Calculated properties

| crystal | space group | method | result |
|---|---|---|---|
| tetragonal FeNaAs | P4/nmm, No. 129 | DFT (r2SCAN) | zz component of the Na electric-field-gradient tensor in its principal axis system -0.178 ×10²¹ V/m²; Na quadrupolar asymmetry parameter ηQ 0.51; size of the Na NMR quadrupolar coupling CQ 0.447 MHz; highest nuclear quadrupole resonance frequency of sodium 0.233 MHz; zz component of the Fe electric-field-gradient tensor in its principal axis system -2.27 ×10²¹ V/m²; Fe quadrupolar asymmetry parameter ηQ 0.40 |
| monoclinic Y4GeTe2Se | P2/m, No. 10 | r2SCAN+rVV10 | volume-normalized absorption cross section of a small nanosphere in water (400–700 nm) 16 μm²/μm³; volume-normalized absorption cross section of a small nanosphere in water (700–1350 nm) 14 μm²/μm³ |